PbCl2-type CaF2 was studied in r2SCAN+D4, where its calculated band gap equals 8.78 eV. In experiments on CaF2 (Fm-3m), the band gap is 12.2 eV.

Bi1 S1 Sb1 Te2 [Cm] (+2% [010] uniaxial strain, lateral dimensions fixed) was studied in RS-DDH, where its calculated band gap equals 0.58 eV.

AgAs3 [R-3m] was studied in DFT (r2SCAN), where its calculated band gap equals 0.00 eV.

Cs3CuF6 [P-1] was studied in HISS, where its calculated band gap equals 4.92 eV.

Within DFT (PBEsol), Hg1 S1 Se2 Zn2 [Cm] is found to have a calculated band gap of 0.42 eV.

ordered Ta0.5Nb0.5 [Cmmm] was studied in DFT-LDA, where its calculated band gap equals 0.00 eV.

Within mTASK, ordered Si0.5Ge0.5 [P-6m2] (external pressure of 6 GPa) is found to have a calculated band gap of 1.05 eV. Experimentally, Si0.5Ge0.5 (alloy, amorphous) has an optical gap of 1.43 eV (film, hydrogenated a-Si,Ge:H, about 50 at.% Ge, magnetron sputtered, Tauc plot).

ordered Sc0.25Ga0.25Al0.5N [R3m] was studied in AM05, where its calculated band gap equals 2.69 eV.

Within hybrid DFT (HSE06), In3 Na1 P2 Te2 [P-4m2] ((001) biaxial strain, ε∥ = -3%, ε⊥ = 0) is found to have a calculated band gap of 1.26 eV.

Br2 Cd1 Cl2 Li2 [Cmmm] was studied in DFT-LDA, where its calculated band gap equals 2.84 eV.

WSnO4 [P213] was studied in hybrid DFT (HSE06), where its calculated band gap equals 4.97 eV. Measurements on WSnO4 (P213) find a band gap of 2.6 eV (β, cubic).

Within HISS, Sb3 Sr1 [C2/m] (remark: doubtful) is found to have a calculated band gap of 0.36 eV.